Calculated properties

We ran ωB97X-D3(BJ) on the pre-reaction complex of the gas-phase protolysis RhCl3 + PH3 → Rh(PH2)Cl2 + HCl (in the singlet electronic state) and found that its r(H–Cl) for the bond made in the reaction is 3.11 Å and its Mayer bond index of the H-Cl bond that the reaction creates is 0.00.